Computed values

Ca4AgCuN2 (010) (No. 38) (7.0 Å thick film) was studied in DFT (r2SCAN), where its average nearest-neighbor distance equals 2.326 Å, its vertical distance between the film's topmost and bottommost nuclei equals 5.833 Å and its shortest interatomic distance equals 2.195 Å.

HfNi2B2 (100) (No. 139) (5.1 Å thick film) was studied in DFT (r2SCAN), where its average nearest-neighbor distance equals 2.046 Å, its vertical distance between the film's topmost and bottommost nuclei equals 3.349 Å and its shortest interatomic distance equals 1.769 Å.

Within DFT (PBEsol), a thin film exposing the (100) face of Au2Ag3 (t ≈ 10 Å, outermost Ag atoms replaced with Cd) is found to have an average nearest-neighbor distance of 2.766 Å, a vertical distance between the top and bottom atoms of 7.648 Å and a distance from a substituted site to the nearest host atom in the film of 2.747 Å.

Within DFT (r2SCAN), Cu3In (100) (No. 139) (7.6 Å thick film) is found to have an average nearest-neighbor distance of 2.575 Å, a vertical distance between the film's topmost and bottommost nuclei of 6.367 Å and a shortest interatomic distance of 2.547 Å.